| compound | system | theory | remark | log10 of the ratio of the uptake rate on Ru(0001) to that on SiOCH at 150 °C | log10 of the ratio of the uptake rate on Ru(0001) to that on SiOCH at 250 °C | log10 of the ratio of the uptake rate on Ru(0001) to that on SiOCH at 350 °C |
|---|---|---|---|---|---|---|
| bare Ru(0001) versus methylated amorphous SiO2 (a model of SiOCH), with 2.8 Si-CH3 and 1.4 OH per nm² | initial uptake of dicarbonyl(cyclopentadienyl)(ethyl)ruthenium after the inhibitor aniline (100 Pa; a full layer wherever it stays), at 10 Pa precursor | transition-state theory on r2SCAN+rVV10 (no better than guessing on published processes) | this method missed its lab check on sticking probabilities; first steps on ideal surfaces, not a film's selectivity; one patch of a glass that a learned potential made; the slab may have a lower form; this approach missed its lab check on selectivity; uptake on Ru(0001) may be too high; uptake on SiOCH is rough | 15.0 | 12.3 | 10.4 |